With transition-state theory on HSE06-D3(BJ)//r2SCAN+rVV10, we obtain for the etch step (*N)SiF3 + HCl(g) → *NH + SiClF3(g) (HCl breaking the last Si-N back bond; once the site has reacted with 2 HF) on a-Si3N4 with 4.3 NH2/nm² and 4.3 NH/nm² (at the Si that starts bonded to F at 1.57, F at 1.58, F at 1.59 and N at 1.68 Å, whose 1.68 Å bond breaks, 1.16 nm² cell) (remark: r2SCAN+rVV10 missed its lab check on barriers; a higher saddle may lie on the way; a proton is already shared or passed in the adsorbed state; its edge-sharing tetrahedra may be unusually reactive; one patch of a glass that a learned potential made; one site of one small amorphous model; the reference surface relaxed to a lower form; the surface is metastable, as it has a lower form) a log10 of the rate constant of crossing the barrier in s⁻¹ (from the adsorbed state, 25 °C) of -40.6, a log10 of the rate constant of crossing the barrier in s⁻¹ (from the adsorbed state, 250 °C) of -17.7 and a log10 of the rate constant of crossing the barrier in s⁻¹ (from the adsorbed state, 600 °C) of -5.4.
With transition-state theory on r2SCAN+rVV10, we obtain for the reaction Ta-O-H* + TiCl4 → Ta-O-TiCl3* + HCl (next cycle's ligand exchange; following O-H* + TaCl5 → O-TaCl4* + HCl and then O-TaCl4* + H2O → O-TaCl3(OH)* + HCl and then O-TaCl3(OH)* + H2O → O-TaCl2(OH)2* + HCl and then O-TaCl2(OH)2* + H2O → O-TaCl(OH)3* + HCl and then O-TaCl(OH)3* + H2O → O-Ta(OH)4* + HCl; the grafted Ta is bonded to one O and one OH of the surface) on α-cristobalite SiO2(101) slab with 4.9 single Si–OH groups per square nanometer of surface (1.63 nm² cell) (remark: this method missed its lab check on barriers) a log10 of the rate constant of crossing the barrier in s⁻¹ (from the adsorbed state, 100 °C) of 2.6, a log10 of the rate constant of crossing the barrier in s⁻¹ (from the adsorbed state, 200 °C) of 4.8, a log10 of the rate constant of crossing the barrier in s⁻¹ (from the adsorbed state, 300 °C) of 6.3 and a log10 of the rate constant of crossing the barrier in s⁻¹ (from the adsorbed state, 400 °C) of 7.3.
With transition-state theory on rev-vdW-DF2//r2SCAN+rVV10, we obtain for the reaction SiH2Cl* → SiH2* + Cl* (decomposition of an adsorbed fragment; the group's Cl moves to a surface Si atom that is three or more bonds from its site, and its Si atom bonds to a surface Si atom that is two bonds from its site) at the two atoms of one dimer (Si-SiH2Cl and Si-Cl) on otherwise clean Si(001)-2×1 with an in-plane strain of +1.5% (2.44 nm² cell) (remark: r2SCAN+rVV10 missed its lab check on barriers; a state with two lone dangling bonds may have a lower, spin-polarized form; the reference surface relaxed to a lower form) a log10 of the rate constant of crossing the barrier in s⁻¹ (400 °C) of 7.7, a log10 of the rate constant of crossing the barrier in s⁻¹ (600 °C) of 8.7, a log10 of the rate constant of crossing the barrier in s⁻¹ (800 °C) of 9.3 and a log10 of the rate constant of crossing the barrier in s⁻¹ (1000 °C) of 9.7.
Calculations on the reaction Cl* + H* → HCl(g) (recombinative desorption) at two bonded surface atoms (In-Cl and P-H) on otherwise clean (110)-oriented InP surface (1.47 nm² cell) with transition-state theory on r2SCAN+rVV10 (remark: this method missed its lab check on barriers; the products lie above the transition state) yield a log10 of the rate constant of crossing the barrier in s⁻¹ (400 °C) of 3.5, a log10 of the rate constant of crossing the barrier in s⁻¹ (550 °C) of 5.2 and a log10 of the rate constant of crossing the barrier in s⁻¹ (700 °C) of 6.4.
With transition-state theory on rev-vdW-DF2//r2SCAN+rVV10, we obtain for the reaction SiH(NMe2)3 → SiH(NMe2)2* + NMe2* (dissociative adsorption) on bare Ge(100), with buckled dimers (p(2×2)) (1.28 nm² cell) (remark: r2SCAN+rVV10 missed its lab check on barriers; a higher saddle may lie on the way) a log10 of the rate constant of crossing the barrier in s⁻¹ (from the adsorbed state, 100 °C) of 0.0, a log10 of the rate constant of crossing the barrier in s⁻¹ (from the adsorbed state, 200 °C) of 2.7, a log10 of the rate constant of crossing the barrier in s⁻¹ (from the adsorbed state, 300 °C) of 4.4 and a log10 of the rate constant of crossing the barrier in s⁻¹ (from the adsorbed state, 400 °C) of 5.7.